Computed values

LaHgSi (Cmcm, #63)
functional: r2SCAN
colour parameter L*: 82
a* coordinate in CIELAB color space: -2
CIELAB b*: 10
CIELAB chroma C*: 10

Ca3Pd4Al2 (C2/m, #12)
functional: r2SCAN
colour parameter L*: 81
a* coordinate in CIELAB color space: 2
CIELAB b*: 12
CIELAB chroma C*: 12

B2 NiGa
functional: r2SCAN
colour parameter L*: 72
a* coordinate in CIELAB color space: -7
CIELAB b*: -2
CIELAB chroma C*: 7

Sc3O2Se2 (C2/m)
functional: r2SCAN
colour parameter L*: 42
a* coordinate in CIELAB color space: 2
CIELAB b*: -13
CIELAB chroma C*: 14

Au6GaAl (I4/mmm)
functional: r2SCAN
colour parameter L*: 84
a* coordinate in CIELAB color space: 3
CIELAB b*: 12
CIELAB chroma C*: 12

antiperovskite Fe3RhN (Pm-3m, #221)
functional: r2SCAN
colour parameter L*: 76
a* coordinate in CIELAB color space: -2
CIELAB b*: -2
CIELAB chroma C*: 3

Ba2SrAu6 (P6/mmm, #191)
functional: r2SCAN
colour parameter L*: 74
a* coordinate in CIELAB color space: -7
CIELAB b*: 11
CIELAB chroma C*: 13

Ca4Cu (C2/m)
functional: r2SCAN
colour parameter L*: 89
a* coordinate in CIELAB color space: -2
CIELAB b*: 11
CIELAB chroma C*: 11

Cu2Au6Ge (C2/m, #12)
functional: r2SCAN
colour parameter L*: 84
a* coordinate in CIELAB color space: 3
CIELAB b*: 6
CIELAB chroma C*: 7

HfTa5Nb4 (P4/mmm, #123)
functional: r2SCAN
colour parameter L*: 73
a* coordinate in CIELAB color space: 7
CIELAB b*: -1
CIELAB chroma C*: 7

Pt3Ag3Au (P63/m)
functional: r2SCAN
colour parameter L*: 83
a* coordinate in CIELAB color space: 1
CIELAB b*: 6
CIELAB chroma C*: 6

BaRh4Sn6 (I-42m)
functional: r2SCAN
colour parameter L*: 78
a* coordinate in CIELAB color space: -2
CIELAB b*: 1
CIELAB chroma C*: 2